[r2SCAN] orthorhombic Rb3NCl6 (space group #71): calculated direct band gap = 2.89 eV
[r2SCAN+rVV10] monoclinic Sb2C6AsF9 (space group #6): E_form = -1.60 eV/atom